Computed values

TiAuGa (F-43m) | GGA-PBEsol | Poisson's ratio νH in the Hill approximation: 0.333 | longitudinal sound velocity vl (polycrystalline): 4.552 km s⁻¹ | transverse acoustic velocity vT in polycrystalline form: 2.277 km s⁻¹ | ΘD (elastic): 289.3 K
CuAl2-type AgIn2, -4.5% biaxial strain parallel to (110), zero out-of-plane strain | GGA-PBEsol | lowest zone-centre optic mode frequency (negative when imaginary): 56.21 cm^-1
cubic TiIrCoIn (F-43m, cubic), constrained to the ScIrCoIn lattice | optB88-vdW+SOC | density of states within about 0.2 eV of the Fermi energy: 0.441 states/eV per atom | highest spin magnetic moment among all atomic sites: 1.042 μ_B | maximum absolute site-resolved orbital moment m_orb: 0.019 μ_B
monoclinic Ag3PdNi (P2/m, monoclinic), pressure: 4 GPa | HSE12 (remark: doubtful: the cell isn't fully relaxed) | atomic volume: 15.6 Å³ per atom
BiSbV2O8 (P2) | HSE06 hybrid DFT | CBM effective mass: 1.09 m0
Mg4SnS4Te (R3m) | AM05 | ΔHf: -1.09 eV atom⁻¹
ZnCrF6 (R-3) | HISS | highest spin magnetic moment among all atomic sites: 1.730 μ_B
hexagonal Na2LiP (P6_3/mmc, hexagonal) | GGA-PBEsol (remark: doubtful) | εs: 12.6